Computed values

r2SCAN+rVV10 run on H-terminated Ge(111) (one H per surface Ge atom), etch step (*Ge)GeHCl2 + HF(g) + H2O(g) → *GeH + GeHCl2F(g) + H2O(g) (HF breaking the last Ge-Ge back bond, with H2O as the proton's relay), 1.25 nm² slab model finished: equilibrium length of the product's new Ge-H bond = 1.54 angstrom